Computed values

crystal; space group; case; theory; lowest zone-centre optic mode frequency (negative when imaginary) [cm⁻¹]
WNi2Al; Fm-3m, no. 225; under an applied pressure of 12 GPa; PET-OMAD-S (machine-learned potential); 163.2
rock-salt InN; Fm-3m; -2.25% biaxial strain in the (001) plane; GFN1-xTB (tight binding); 218.2